First-principles data

[HSE06] L12 Ru3Nb in Pm-3m, No. 221, uniaxial strain ε = +2% along [001]: lowest optical phonon at the zone centre (negative if imaginary) = 126.0 cm⁻¹
[LDA] Pt9CdIn2 in P-3m1 (remark: doubtful: it includes the strain energy of another functional's geometry): energy of formation = -0.30 eV/atom
[SevenNet-l3i5 (machine-learned potential)] Mg2CdHgZnS5 in Cm: energy of formation = -0.87 eV/atom
[PET-OMat-S (machine-learned potential)] Mg2Cu3S4Te in R3m, +3% uniaxial strain along [0001] (remark: without LO-TO splitting): top optical phonon = 391 cm-1
[AK13] α-beryllium oxide, pressurized to 4 GPa: computed smallest direct gap = 9.617 eV; vs lab value: BeO (P63mc) at ambient pressure: band gap = 10.4 eV
[TM] AlGa4AgS8 in P-42m, No. 111 (remark: doubtful: the cell isn't fully relaxed): hole mass (harmonic mean over directions) = 1.100 m_e
[PBEsol+DMFT] W3V in P4/mmm, No. 123: computed band gap = 0.00 eV
[PBEsol] AuY in Cmcm, No. 63 (remark: without LO-TO splitting): top optical phonon = 158 cm-1